At the ωB97M-V//ωB97X-D3(BJ) level, the reactant complex of the gas-phase protolysis ZrCl3F + HF → ZrCl2F2 + HCl (singlet) (remark: not checked against measurements) shows an enthalpy minus the summed enthalpies of the isolated reactants, all at 298 K of -31.8 kJ/mol.
According to PBE0-D3(BJ)//ωB97X-D3(BJ), the product complex of the gas-phase ligand exchange SiH2ClCH3 + Al(CH3)3 → SiH2(CH3)2 + Al(CH3)2Cl (singlet) (remark: not checked against measurements) has an enthalpy minus the summed enthalpies of the isolated reactants, all at 298 K of -111.6 kJ/mol.
According to ωB97M-V//ωB97X-D3(BJ), the reactant complex of the gas-phase insertion NbH3Cp2 + SiF2 → NbH2(SiHF2)Cp2 (singlet) (remark: not checked against measurements) has an enthalpy minus the summed enthalpies of the isolated reactants, all at 298 K of -47.7 kJ/mol.
At the PW6B95-D3(BJ)//ωB97X-D3(BJ) level, an intermediate of the gas-phase ligand exchange NbHCl4 + BH3 → NbH2Cl3 + BH2Cl (singlet, with both the old and the new bonds) (remark: not checked against measurements) shows an enthalpy minus the summed enthalpies of the isolated reactants, all at 298 K of -85.4 kJ/mol.
At the PW6B95-D3(BJ)//ωB97X-D3(BJ) level, the product complex of the gas-phase abstraction Ru(Me-amd)2(CO)2 + OH → Ru(CH3NC(CH3)NCH2)(Me-amd)(CO)2 + H2O (doublet; Me-amd: N,N'-dimethylacetamidinate) (remark: not checked against measurements) shows an enthalpy minus the summed enthalpies of the isolated reactants, all at 298 K of -159.3 kJ/mol.
At the PBE0-D3(BJ)//ωB97X-D3(BJ) (ωB97X-V for some structures) level, the reactant complex of the gas-phase oxidative addition Ru(cymene) + Si2H6 → Ru(cymene)(SiH3)2 (triplet; cymene: p-cymene) (remark: not checked against measurements) shows an enthalpy minus the summed enthalpies of the isolated reactants, all at 298 K of -16.2 kJ/mol.
According to PW6B95-D3(BJ)//ωB97X-D3(BJ), the reactant complex of the gas-phase protolysis Pt(CH3)Cp(OH)2 + H2O → PtCp(OH)3 + CH4 (singlet) (remark: not checked against measurements) has an enthalpy minus the summed enthalpies of the isolated reactants, all at 298 K of -44.3 kJ/mol.
At the ωB97M-V//ωB97X-D3(BJ) level, the reactant-side complex (gas-phase protolysis, NbF2I3 + HI → NbFI4 + HF) (singlet) (remark: not checked against measurements) shows an enthalpy minus the summed enthalpies of the isolated reactants, all at 298 K of -5.4 kJ/mol.
According to ωB97M-V//ωB97X-D3(BJ), the encounter complex of the gas-phase oxidative addition Rh(Me-amd)(CO)2 + HF -> RhH(Me-amd)F(CO)2 (singlet; Me-amd: N,N'-dimethylacetamidinate) (remark: not checked against measurements) has an enthalpy minus the summed enthalpies of the isolated reactants, all at 298 K of -40.3 kJ/mol.
According to ωB97M-V//ωB97X-D3(BJ), the reactant complex of the gas-phase oxidative addition Ir(Me-amd)(CO)2 + CH3CH2I → Ir(Me-amd)(C2H5)I(CO)2 (singlet; Me-amd: N,N'-dimethylacetamidinate) (remark: not checked against measurements) has an enthalpy minus the summed enthalpies of the isolated reactants, all at 298 K of -28.3 kJ/mol.
According to r²SCAN-D4//ωB97X-D3(BJ), an intermediate of the gas-phase ligand exchange NiCp(NO) + AlCl3 → NiCl(NO) + AlCpCl2 (singlet, with both the old and the new bonds) (remark: not checked against measurements; spin-contaminated) has an enthalpy minus the summed enthalpies of the isolated reactants, all at 298 K of -18.8 kJ/mol.
At the PW6B95-D3(BJ)//ωB97X-D3(BJ) level, the product complex of the gas-phase protolysis Rh(C2H4)2(acac) + N2H4 → Rh(NH2NH)(C2H4)2 + Hacac (singlet; Hacac: acetylacetone (enol), acac: acetylacetonate) (remark: not checked against measurements) shows an enthalpy minus the summed enthalpies of the isolated reactants, all at 298 K of 55.2 kJ/mol.